formula  space group  case  functional  electron affinity [eV]
beta-As$_2$Te$_3$  R$\bar{3}$m, rhombohedral  two-dimensional (2D) nanosheet, thickness of 2 layers  MS2  4.33